Computed values

DFT (r2SCAN) predicts that LiMn2N3 (Cmc21) has a ρ_calc of 4.05 g cm⁻³, an energy above the lowest-energy combination of other phases of 134 meV atom⁻¹, a cohesive energy E_c of 4.16 eV/atom and a Fermi-level density of states of 0.23 per eV per atom.

r²SCAN+rVV10 predicts that Ga2GeBi2 (C2/m) has a ρ_calc of 8.17 g cm⁻³, an energy above the lowest-energy combination of other phases of 171 meV atom⁻¹, a cohesive energy E_c of 2.87 eV/atom and a Fermi-level density of states of 0.32 per eV per atom.

DFT (r2SCAN) predicts that Fe2Ga3 (P-3m1) has a ρ_calc of 7.24 g cm⁻³, an energy above the lowest-energy combination of other phases of 8 meV atom⁻¹, a cohesive energy E_c of 3.67 eV/atom and a Fermi-level density of states of 0.30 per eV per atom.

DFT (r2SCAN) gives Bi2TiO5 (Cmc21) a ρ_calc of 7.30 g cm⁻³, an energy above the lowest-energy combination of other phases of 13 meV atom⁻¹ and a cohesive energy E_c of 4.98 eV/atom.

r²SCAN+rVV10 gives Rb3Li2I5 (Imm2) a ρ_calc of 4.02 g cm⁻³, an energy above the lowest-energy combination of other phases of 17 meV atom⁻¹ and a cohesive energy E_c of 2.87 eV/atom.

DFT (r2SCAN) gives fluorite CdF2 (Fm-3m) a ρ_calc of 6.39 g cm⁻³, an energy above the lowest-energy combination of other phases of -860 meV atom⁻¹ and a cohesive energy E_c of 3.44 eV/atom. Measurements on it find a density of 6.33 g/cm³ (298 K) and a cohesive energy of 229.8 kcal/mol, or 3.322 eV per atom.

DFT (r2SCAN) gives NiSbAs (P213) a ρ_calc of 7.81 g cm⁻³, an energy above the lowest-energy combination of other phases of 37 meV atom⁻¹, a cohesive energy E_c of 3.55 eV/atom and a Fermi-level density of states of 0.27 per eV per atom.

DFT (r2SCAN) predicts that Ba2Ni3N2 (Aea2) has a ρ_calc of 5.90 g cm⁻³, an energy above the lowest-energy combination of other phases of 18 meV atom⁻¹, a cohesive energy E_c of 4.44 eV/atom and a Fermi-level density of states of 0.37 per eV per atom.

r²SCAN+rVV10 predicts that KLiSO4 (P31c) has a ρ_calc of 2.45 g cm⁻³, an energy above the lowest-energy combination of other phases of -4 meV atom⁻¹ and a cohesive energy E_c of 4.52 eV/atom. Experimentally, KLiSO4 (P63) has a density of 2.393 g/cm³.

DFT (r2SCAN) predicts that MnFeAs (P-62m) has a ρ_calc of 7.26 g cm⁻³, an energy above the lowest-energy combination of other phases of 91 meV atom⁻¹, a cohesive energy E_c of 3.79 eV/atom and a Fermi-level density of states of 0.40 per eV per atom.

r²SCAN+rVV10 gives InSbTe3 (R3m) a ρ_calc of 6.40 g cm⁻³, an energy above the lowest-energy combination of other phases of 15 meV atom⁻¹ and a cohesive energy E_c of 2.85 eV/atom.

r²SCAN+rVV10 predicts that RbCuTe (P4/nmm) has a ρ_calc of 5.36 g cm⁻³, an energy above the lowest-energy combination of other phases of 96 meV atom⁻¹ and a cohesive energy E_c of 3.08 eV/atom.